Computed values

Ba₂Pd₂Ge (Fdd2, no. 43) was studied in DFT-r2SCAN, where its Bader partial charge averaged over Ba sites equals 1.17 e, its Bader partial charge averaged over Pd sites equals -0.85 e and its Bader partial charge averaged over Ge sites equals -0.64 e.
Y₂CuGe₆ (Amm2, no. 38) was studied in DFT-r2SCAN, where its Bader partial charge averaged over Y sites equals 1.64 e, its Bader partial charge averaged over Cu sites equals -0.40 e and its Bader partial charge averaged over Ge sites equals -0.48 e.
Within DFT-r2SCAN, MgRuAs (P6̄2m, no. 189) is found to have an interband contribution to ε_2 at 3 eV of 12 and an interband contribution to ε_2 at 5 eV of 8.2.
Within DFT-r2SCAN, Nb2MnFe (Fm-3m) is found to have an atomic volume of 14.4 A^3/atom.
Co₂Ti₃Nb(PO₄)₆ (R3, no. 146) was studied in r2SCAN+U shifted to the HSE06 gap, where its refractive index at 589 nm (E ⊥ c) equals 1.84 and its c-axis refractive index at 589 nm equals 1.15.
hanawaltite (Hg₇O₃Cl₂) was studied in r2SCAN shifted to the HSE06 gap, where its computed energy difference ΔE (absorption onset minus band gap) equals 0.33 eV, its direct absorption edge (α = 10 μm⁻¹) equals 2.85 eV, its direct contribution to the absorption coefficient at 589 nm equals 0.96 per μm and its ideal solar cell efficiency for a 0.5 μm thick absorber with direct absorption only equals 17.4 %.
BaTm₂Se₄ (Pnma, no. 62) was studied in r2SCAN+rVV10 shifted to the HSE06 gap (remark: 4f levels left out), where its computed energy difference ΔE (absorption onset minus band gap) equals 0.87 eV, its direct absorption edge (α = 10 μm⁻¹) equals 3.60 eV, its direct contribution to the absorption coefficient at 589 nm equals 0.00 per μm and its ideal solar cell efficiency for a 0.5 μm thick absorber with direct absorption only equals 5.4 %.
Within DFT-r2SCAN, LiPdGaF₆ (P3̄1c, no. 163) is found to have a ratio of bulk modulus to shear modulus of 2.23, a longitudinal wave speed c_L of 5.32 km/s, a speed of sound (transverse waves) of 2.82 km/s, a mean sound speed of 3.15 km/s, a Debye characteristic temperature of 417 K and a κ_ph,min of 1.2 W m-1 K-1.